First-principles data

| formula | symmetry | system | method | remark | result |
|---|---|---|---|---|---|
| Ti5VAg8 | Cmmm | +2.4% biaxial strain in the (001) plane | DFT (PBEsol) | not the ground state | largest Ti–ligand distance in the first coordination shell 3.291 Å; out-of-plane strain ε⊥ for the (001) orientation -1.496 % |
| TiPt2Si6 | P-3m1 | - | r2SCAN meta-GGA | - | volume 16.1 Å³/atom |
| L12 Ni3In | - | shear strain of +1.5% between the [001] and [110] directions | DFT-LDA | - | total magnetic moment per atom 0.00 μ_B/atom |
| CS2 | Cmce | at 4 GPa | rVV10 | - | lowest ω_opt(Γ) (< 0 if imaginary) 72.79 1/cm |
| Sc2MnCuSi4 | Amm2 | - | PBEsol+DMFT | - | maximum long-time d-shell magnetic moment in the paramagnetic phase 0.440 Bohr magnetons; largest instantaneous d-electron local moment 1.910 Bohr magnetons; quasiparticle mass renormalization 1.241 |
| ordered BaIn2.5Al1.5 | P-4m2 | ε_biax = -1.5% in the (001) plane | r2SCAN meta-GGA | doubtful | electronic DOS in a window of about ±0.2 eV centered on the Fermi energy 0.231 states/eV per atom |
| V4N | Pm-3m | - | DFT (PBEsol) | - | electronic DOS in a window of about ±0.2 eV centered on the Fermi energy 1.242 states/eV per atom; c11 296.6 GPa; c12 219.2 GPa; c44 -12.10 GPa |
| Ag2ZnSiSSe3 | Cc | - | PET-OMAD-S (machine-learned potential) | - | volume 22.6 Å³/atom |
| PbN3Cl | P21/m | - | GW (G0W0 from r2SCAN) | - | theoretical bandgap energy 4.43 eV |
| W2RuCu | P4/mmm | - | r2SCAN meta-GGA | - | ΔHf 0.21 eV per atom |
| Cd2SnZn2Te5 | Cm | - | r2SCAN meta-GGA | doubtful: this method may have relaxed the cell to another structure than the given one | volume 33.6 Å³/atom |
| H4MnP3NS6 | R3 | - | PET-OMat-S (machine-learned potential) | - | ΔHf -0.33 eV per atom |
| brannerite-type ZnV2O6 | C2/m | - | DFT (PBEsol) | doubtful | electron effective mass 1.56 m_e |
| Fe6Si | R-3m | spins ferromagnetic | rSCAN | doubtful: it includes the strain energy of another functional's geometry | ΔHf -0.14 eV per atom |
| Hf3AuN | Pm-3m | - | PET-OMat-S (machine-learned potential) | - | ΔHf -0.98 eV per atom |
| SO3 | P21/c | uniaxial [001] strain of +2% | rev-vdW-DF2 | - | theoretical bandgap energy 5.09 eV |